(101) face of alpha-cristobalite SiO2 carrying 4.9 hydroxyls per square nanometre as single silanols, Br atom (bonded to Al; accepting an H bond from O; one of 2 alike) of intact adsorbed AlBr3, coverage 0.61 per nm² by r²SCAN ΔSCF on r²SCAN+rVV10 geometries (remark: not checked against measurements) → Br 3d5/2 CLS vs. Al-bonded Br in gas-phase AlBr3 -1.24 eV, Br 3d5/2 binding-energy shift excluding final-state relaxation, relative to Br bound to Al in gaseous AlBr3 -0.59 eV, Br 3d5/2 core-level shift minus its initial-state part, relative to Br bonded to Al in gas-phase AlBr3 -0.65 eV